Computed values

r2SCAN meta-GGA run on AgRhO3 (space group Pmma) finished: calculated energy gap = 0.0 eV
r2SCAN+U run on Bi2FeInO6 (space group R3, No. 146) finished: electron effective mass m_n* (density of states) = 12 m_0, effective density of states for electrons at T = 300 K = 1e+21 per cm³, energy separation to the next conduction band of the same spin = 0.02 eV, effective hole mass = 3.5 m_0, hole density-of-states effective mass = 8.9 m_0, VB effective density of states at 300 K = 6.7e+20 per cm³